DFT results

We ran r2SCAN+rVV10 on FeSb₂Se₄ (R-3m) and found that its mean atomic volume is 25 A^3/atom. When ThAsSe (P4/nmm) is calculated with r²SCAN, the mean atomic volume is 24 A^3/atom. When Pd₇Te₃ (C2/m) is calculated with r²SCAN, the mean atomic volume is 18 A^3/atom. When Mn2Fe7 (P-3m1) is calculated with r²SCAN, the mean atomic volume is 12 A^3/atom. We ran r²SCAN on YHfSn (I4/mmm) and found that its mean atomic volume is 26 A^3/atom. When NdTm3S6 (P21/m) is calculated with r²SCAN, the mean atomic volume is 23 A^3/atom. When Pu₂Hg₃Bi₃ (Pmmm) is calculated with r²SCAN, the mean atomic volume is 27 A^3/atom. We ran r²SCAN on CoNb₃S₆ (P6₃22) and found that its mean atomic volume is 17 A^3/atom.